Calculated properties

## cubic Ag1 Au1 Hf1 In1 (F-43m)
DFT-r2SCAN results
shear modulus: 27.6 GPa
elastic modulus: 77.4 GPa
Poisson's ratio: 0.40
crystallographic density Dx: 13.1 g/cm3
K: 134 GPa
Ranganathan–Ostoja-Starzewski anisotropy index: 9.8